Calculated properties

At the RPBE//rev-vdW-DF2 level, SiH₂I₂* → SiH₂I* + I* on the Si-terminated NbSi₂(10-12) surface with 3.9 N(CH₃)₂/nm² preadsorbed (surface cell area 1.53 nm²) (remark: the layer rearranges into a higher form than its reference, and a lower one may exist; only an estimate, as no saddle converged; it binds differently on the clean surface) shows a coverage-induced shift of the transition-state energy from its clean-surface value, both relative to the gas phase of 2.82 eV.
At the PW6B95-D3(BJ)//ωB97X-D3(BJ) level, the reactant complex of the gas-phase reaction MoCp2 + Si(OOH)(OSiH3)3 → MoH(OOSi(OSiH3)3)Cp2 (triplet; second reactant: a molecular model of a hydroperoxide; surface modeled: silica) (remark: not checked against measurements) shows an enthalpy at 298 K with respect to the infinitely separated reactants of -45.6 kJ mol⁻¹.
According to DD-PBE0 on HSE06 geometries, the copper–tin complex (Cuᵢ–Sn_Si) in low quartz (silicon(IV) oxide) (charge +2, spin 1/2, about C1 symmetry, nucleus: Cu with 4 O at 1.87 to 2.22 Å, part of the defect and with the most spin) has a net spin within the atom's Voronoi cell of 0.852 electrons.
At the HSE06-D3(BJ)//r2SCAN+rVV10 level, the etch step (*As)2(*AsBr)InBr → the surface without it + InBr(g) (InBr leaving; once the site has reacted with 1 Br2) on InAs(110) at zero adsorbate coverage (1.57 nm² surface cell) (remark: not checked against measurements) shows a reaction energy including product desorption of 2.84 eV.
According to r2SCAN ΔSCF on HSE06 geometries, an O atom (bonded to 2 Si at 1.71 to 1.72 Å and 1 Hf at 2.32 Å; 6.2 Å from the defect's centre; 1.4 Å into the amorphous SiO2 from the interface) at interstitial H (charge +1; 1.3 Å into the amorphous HfO2 from the interface) in a stack of amorphous HfO2 on amorphous SiO2 (remark: atoms' shifts narrowly missed their lab check; one small model of the interface; includes a wider rearrangement of the stack) has a ΔBE (O 1s, same atom, with defect minus without) of 0.29 eV.
At the r2SCAN on HSE06 geometries level, technetium substituting for aluminum (Tc_Al) in α-aluminum(III) oxide (charge +2, spin 1, about C1 symmetry, nucleus: O with 3 Al at 1.88 to 2.04 Å and 1 Tc at 1.93 Å, 1.93 Å from the atom with the most spin) shows an e²qQ/h for ¹⁷O of -2.82 MHz and a net spin within the atom's Voronoi cell of 0.131 electrons.
According to r2SCAN+rVV10, the reaction Zn-O + H2 → Zn-H + H-O of one molecule with one Zn-O bond in amorphous Zn2SiO4 (at one 2.07 Å bond picked as typical, with the attacked Zn bonded to 5 O, and the leaving O to 1 Si and 3 Zn at angles of 96°, 117° and 121° to the bond, in the product) (remark: a learned potential made the glass; other bonds change too; reducing the cations instead may be far more favourable) has a partial charge of the attacked zinc from Bader analysis of 1.26 e, a net atomic charge of the leaving O from Bader analysis of -1.50 e, a Bader charge of the molecule-derived attacking H of -0.41 e and a Bader charge of the transferred hydrogen of 0.65 e.
At the r2SCAN+rVV10 level, the reaction O-H* + O-WF5* → (O)2WF4* + HF (later ligand exchange; following O-H* + WF6 → O-WF5* + HF; the grafted W is bonded to two O of the surface) on hydroxylated m-HfO₂(-111) with 2.3 terminal and 2.3 bridging OH per nm² (1.31 nm² supercell) shows a zero-point energy correction to the activation energy of -0.06 eV and a zero-point vibrational energy correction to the reaction energy with the products separated of -0.11 eV.